Calculated properties

When the reaction N-H* + Hf(NMe2)4 → N-Hf(NMe2)3* + HNMe2 (Hf(NMe2)4 = tetrakis(dimethylamido)hafnium) on monoclinic HfO₂(001) after amination to coverages of 3.8 nm⁻² bridging NH₂ and 3.8 nm⁻² bridging OH (lateral cell area 1.06 nm², under 10 Pa of gas) is calculated with transition-state theory on HSE06-D3(BJ)//r2SCAN+rVV10 (remark: r2SCAN+rVV10 missed its lab check on sticking probabilities; crowded by its periodic images; the slab has a lower form; with estimated vibrations), the log10 of the rate constant of the reaction from the adsorbed state in s⁻¹ (250 °C) is 8.8.